crystal & space group & functional & plasma frequency [eV] & rms Fermi velocity [×10⁵ m/s] & resistivity times mean free path [×10⁻¹⁶ Ω m²] & lowest plasma frequency [eV] & highest plasma frequency [eV] & resistivity times mean free path along best axis [×10⁻¹⁶ Ω m²] \\
\hline
LaScIn & P4/nmm, no. 129 & r2SCAN meta-GGA & 1.73 & 2.87 & 50.1 & 1.67 & 1.85 & 42.8 \\
HfNb$_{2}$Si$_{2}$ & P4/mbm, no. 127 & r2SCAN meta-GGA & 2.66 & 4.61 & 33.5 & 2.39 & 3.13 & 24.8 \\
LaIrPdSb2 & P4/nmm & r2SCAN meta-GGA & 4.32 & 6.36 & 17.5 & 2.86 & 4.88 & 13.8 \\
BaAuZn2Sn & I4mm & r2SCAN meta-GGA & 4.87 & 7.71 & 16.7 & 4.78 & 5.04 & 15.8 \\
TaRuIrPt & Pmmm & r2SCAN meta-GGA & 5.34 & 6.74 & 12.1 & 4.80 & 5.89 & 9.79 \\
chromium ditelluride & Cmce, no. 64 & r²SCAN+rVV10 & 3.80 & 5.79 & 20.4 & 2.68 & 4.48 & 14.7 \\
Li2Sn & Cmcm & r2SCAN meta-GGA & 3.93 & 8.84 & 30.8 & 0.96 & 5.78 & 15.7 \\
YZrCu$_{6}$ & Pmm2, no. 25 & r2SCAN meta-GGA & 3.77 & 3.60 & 14.1 & 3.14 & 4.26 & 11.4 \\